First-principles data

BaTaSbO6 (space group F-43m) (on the lattice of SrTaSbO6) was studied in DFT (PBE), where its CBM effective mass equals 0.37 m_0.

Within SCAN, rhombohedral ordered Si$_{0.5}$Sn$_{0.5}$ (space group #160) (-3% (0001) biaxial strain) (remark: doubtful) is found to have a CBM effective mass of 0.24 m_0.

Within DFT (PBEsol), monoclinic ordered CuIn$_{0.5}$Ga$_{0.5}$O$_{2}$ (space group #12) (+2% [001] uniaxial strain, lateral dimensions fixed) is found to have a CBM effective mass of 0.45 m_0.

Within DFT (PBEsol), rhombohedral scandium bismuth oxide (Sc$_{3}$BiO$_{6}$) (space group #146) (+1.5% [0001] uniaxial strain, lateral dimensions fixed) is found to have a CBM effective mass of 1.36 m_0.